crystal  symmetry  system  measured  theory  result
cubic CsO₄Cl  -  (111) in-plane biaxial strain of +3.6%, no out-of-plane cell relaxation  -  HSE06@PBE  calculated minimum direct band gap 7.019 eV
MgZn₂SeTe₂  Imm2, orthorhombic  -  -  DFT (PBEsol)  mean atomic volume 27.5 Å³/atom
GaBi  P63/mmc  -  -  DFT-LDA  average DOS within approximately ±0.2 eV of the Fermi level 0.564 states/eV per atom; ΔE relative to the CsCl-type structure -5.49 meV per atom
W4Se3Te5  P3m1  +0.8% biaxial strain in the (0001) plane  -  rev-vdW-DF2  unit cell dimension a 3.474 Å; cell parameter along the c axis 27.32 Å; D_calc 9.364 g/cc; mean nearest-neighbor separation 2.652 Å; smallest first-neighbour distance of tungsten 2.573 Å; longest center-to-vertex distance in the W coordination polyhedron 2.736 Å
In₃Sn₂  Fmmm, orthorhombic  under biaxial strain of +1.6% in the (001) plane  -  DFT-LDA  average DOS within approximately ±0.2 eV of the Fermi level 0.496 states/eV per atom; average in-plane normal stress (+ tensile, − compressive) 0.440 GPa
alpha-NaCoO₂  -  -  -  r2SCAN meta-GGA  mean atomic volume 9.4 Å³/atom
Pt₃Pd₃GeSi₂  P6̄2m, hexagonal  under biaxial strain of +3.6% in the (0001) plane  -  DFT (PBE)  mean atomic volume 15.3 Å³/atom
Au2AlSn  P-6m2  -  -  SCAN  average DOS within approximately ±0.2 eV of the Fermi level 0.265 states/eV per atom; avg. Fermi velocity v_F 11.42 10⁵ m/s
Mg₁₇Gd₆Sn₆C  Fm3̄m, cubic  -  -  PBE+U  mean atomic volume 23.8 Å³/atom
PtReSe₄  P3m1, trigonal  at 4.5 GPa  -  rev-vdW-DF2  ΔV/V -7.761 %
Zn₃S₂Se  P3m1, trigonal  -  -  GW (G0W0 from LDA)  calculated band gap E_g 2.29 eV
HfWS4  P-4m2  -  -  DFT (PBE)  average DOS within approximately ±0.2 eV of the Fermi level 0.754 states/eV per atom
Pb₂HfRuO₆  P4mm, tetragonal  -  -  DFT (PBE)  density of states at the Fermi level 0.305 states/eV per atom
AlB₃N₄  Imm2, orthorhombic  -  -  PET-MAD-S 1.6+D3(BJ) (machine-learned potential)  mean atomic volume 10.2 Å³/atom
MgHg₄Se₂Te₃  I4̄m2, tetragonal  -  -  PET-MAD-S 1.6 (machine-learned potential)  bulk modulus K 42 GPa
ZrPCl  P3m1  -  -  PET-OMAD-S+D3(BJ) (machine-learned potential)  mean atomic volume 21.5 Å³/atom
In5AlP6  Cm  +3% uniaxial strain along [001]  -  r2SCAN meta-GGA  mean atomic volume 25.0 Å³/atom
24R-ZnS  -  -  a = 3.82, c = 65.52 Å (21R); ZnS (wurtzite, P63mc): density 4 g/cm³  DFT (PBE)  unit cell dimension a 3.849 Å; cell parameter along the c axis 75.52 Å; D_calc 4.007 g/cc; mean nearest-neighbor separation 2.358 Å; smallest first-neighbour distance of sulfur 2.357 Å; longest center-to-vertex distance in the S coordination polyhedron 2.362 Å
Cd3Hg2Te5  R3m  +2% biaxial strain in the (100) plane  -  AM05  mean atomic volume 35.9 Å³/atom
Hg₂Zn₂S₃Se  P3m1, trigonal  -  -  DFT (PBEsol)  bulk modulus K 63 GPa
Ca₃P₂  P3̄m1, trigonal  uniaxially strained by -1% along [112̄0]  -  DFT (PBEsol)  lowest ω_opt(Γ) (< 0 if imaginary) 140.3 cm⁻¹; mean electronic dielectric constant ε_∞ 7.707; zero-frequency electronic refractive index (directional average) 2.776
H2O  Cmc21  -  H2O (ice, P63/mmc): optical gap 7.4 eV (ultraviolet absorption edge)  HSE06@PBE  calculated minimum direct band gap 7.684 eV
Sr2ZrSnO6  P4/mmm  at 3 GPa  -  GW (G0W0 from PBE)  calculated band gap E_g 4.20 eV
ScNi₅  P6/mmm, hexagonal  uniaxially strained by -0.8% along [0001]  -  DFT (PBE)  average transverse strain 0.203 %